Q: What does r2SCAN+rVV10 give for one Br atom on free-standing monolayer h-BN with a four-atom hole (one N and its three neighbours) (where it lands) (remark: bonds of the sheet break open)?
A: The size of the largest atomic magnetic moment antiparallel to the main moment, integrated over its PAW sphere is 0.57 Bohr magnetons and the largest local magnetic moment (magnitude, within the PAW sphere) is 0.57 Bohr magnetons.